First-principles data

[DFT-r2SCAN] diamond cubic Si (space group Fd-3m), Sb on Si's site next to interstitial C, net spin 0 μB at charge +1 and 1 μB at charge 0 (remark: from an extrapolated curve; such barriers missed their lab check, and real ones can be far lower): classical h⁺ capture barrier (CCD curve crossing, q_initial = 0) = 0.10 eV
[DFT-HSE06] alpha-gallium nitride, nearest-neighbor O_N–V_Ga pair, M_tot = 1 μ_B at q = -1, M_tot = 0 μ_B at q = -2 (remark: such barriers missed their lab check, and real ones can be far lower): classical electron capture barrier at charge -1 from the configuration coordinate diagram = 0.18 eV, Marcus barrier for conduction-band electron capture by the -1 charge state = 0.24 eV, Marcus activation energy for hole capture by the defect in charge state -2 = 0.62 eV